Computed values

| compound | space group | system | theory | remark | substitutional energy [eV] |
|---|---|---|---|---|---|
| rhombohedral PbZnS₂ | R-3m | Bi(Pb) defect, under -4.5% of biaxial strain in the (0001) plane (on the ordered crystal's own axes), 1 in 8 | rev-vdW-DF2 | - | 0.98 |
| ilmenite-type ZnGeO₃ | - | In(Ge) defect, 1 in 8 | MACE-MPA-0+D3(BJ) (machine-learned potential) | - | 1.88 |
| WTe2 | - | Nb substituting for W in a sheet, 1 in 12 | DFT (PBEsol) | doubtful | -1.04 |
| CsCl-type TiOs | - | Pt(Os) defect, 1 in 16 | PET-OMat-S (machine-learned potential) | - | -0.05 |